With RPBE//r2SCAN+rVV10, we obtain for the etch step (*O)3Si(CH3) + H2O(g) → (*O)2Si(CH3)(OH) + *OH (H2O breaking the Si-O back bond) on hydroxylated α-cristobalite SiO2(101) (4.9 OH/nm², single silanols) (1.63 nm² surface cell) (remark: not checked against measurements) a reactant adsorption energy (negative if bound) of -0.26 eV, a product energy minus the sum of the isolated reactant energies of 0.40 eV and a reaction energy from separated reactants to product at the most favorable site found of 0.35 eV.

With r2SCAN+rVV10, we obtain for the reaction Si-H* + Ti(OiPr)4 → Si-Ti(OiPr)3* + iPrOH (ligand exchange on a hydrogen-ended surface) on Si0.5Ge0.5(100)(2×1)-H with all dimer atoms singly H-terminated (1.22 nm² surface cell) (remark: not checked against measurements; one random arrangement of the alloy) an adsorption energy before reaction (negative if bound) of -0.80 eV, an E(separated products) − E(separated reactants) of 0.44 eV, a reaction energy from separated reactants to adsorbed products, before desorption of -0.04 eV and an energy cost of desorbing the gaseous product from the surface of 0.48 eV.

Calculations on the etch step (*Si)2(*SiH)SiH + Br2(g) → (*Si)(*SiH)SiHBr + *SiBr (Br2 breaking the Si-Si back bond) on Si(100)-(2×1), with one H on each dimer atom (1.18 nm² cell) with RPBE//r2SCAN+rVV10 (remark: not checked against measurements) yield an adsorption energy before reaction (negative if bound) of 0.08 eV, a reaction energy with the separated reactants as the zero of energy of -0.23 eV and a reaction energy from the separated reactants to the product, at the best site found of -0.31 eV.

With r2SCAN+rVV10, we obtain for the etch step (*N)SnF3 + HCl(g) → *NH + SnClF3(g) (HCl breaking the last Sn-N back bond; once the site has reacted with 2 HF; Sn in place of the reacting Si atom; the site also has a dative bond to *NH; the site also has a dative bond to *NH2) on β-Si3N4(0001) with 6.0 × 10¹⁴ NH2/cm² and 6.0 × 10¹⁴ NH/cm² (1.50 nm² surface cell) (remark: not checked against measurements) a reactant adsorption energy (negative if bound) of -0.58 eV, a net energy change from isolated reactants to isolated products of 0.87 eV, a reaction energy from separated reactants to adsorbed products of -1.24 eV and an energy required to desorb the volatile reaction product of 2.11 eV.

With RPBE//r2SCAN+rVV10, we obtain for the reaction O-H* + WF6 → O-WF5* + HF (first ligand exchange) on hydroxylated α-Al2O3 substrate, (0001) face, bridging OH site density 15.3 nm⁻² (1.37 nm² surface cell) (remark: not checked against measurements) an adsorption energy before reaction (negative if bound) of 0.63 eV, an E(separated products) − E(separated reactants) of 0.17 eV, a best-site reaction energy including product desorption, from separated reactants to separated products (best of the sites found) of 0.14 eV, a reaction energy from separated reactants to adsorbed products, before desorption of -0.20 eV and an energy cost of desorbing the gaseous product from the surface of 0.37 eV.

Calculations on the ligand transfer F* + HCl → Cl* + HF, which hands Cl to a top Zn atom (originally bonded to 4 F and 1 O) on (10-10) surface of fluorinated wurtzite-type ZnO, 11.9 F atoms/nm² (1.34 nm² surface cell) with RPBE//r2SCAN+rVV10 (remark: not checked against measurements; the surface is metastable, as it has a lower form) yield an adsorption energy before reaction (negative if bound) of 0.26 eV, an energy of reaction between the separated reactants and the separated products of -0.42 eV and a reaction energy from the separated reactants to the adsorbed products, before desorption of 0.16 eV.

With r2SCAN+rVV10, we obtain for the reaction MoO2Cl2 → MoOCl2* + O* (dissociative adsorption) on bare Co(0001) (0.84 nm² cell) (remark: not checked against measurements) an adsorption energy before reaction (negative if bound) of -2.61 eV and a reaction energy at the most stable site found, from separated reactants to product of -2.31 eV.

Calculations on the reaction GaCl(g) + H* → GaHCl* (insertion in a surface bond) at a surface Ga atom on GaN(0001) surface with hydrogen adatoms (fractional H surface coverage 0.75, slab supercell with 1.05 nm² surface area per side) with HSE06-D3(BJ)//r2SCAN+rVV10 (remark: not checked against measurements) yield an adsorption energy before reaction (negative if bound) of -1.99 eV and a reaction energy with the separated reactants as the zero of energy, to the product of -1.91 eV.

Calculations on the reaction O-Hf(NMe2)3* + O3 → O-Hf(NMe2)2(NMeCH2-OOOH)* (oxidant's insertion; following O-H* + Hf(NMe2)4 → O-Hf(NMe2)3* + HNMe2; the grafted Hf is bonded to two O of the surface) on hydroxylated m-HfO2(-111) (2.3 terminal OH nm⁻², 2.3 bridging OH nm⁻²) (1.31 nm² surface cell) with RPBE//r2SCAN+rVV10 (remark: not checked against measurements; an electron probably moves on adsorption; its electronic state is in doubt; the surface has already gained unpaired spins) yield an adsorption energy before reaction (negative if bound) of -0.61 eV.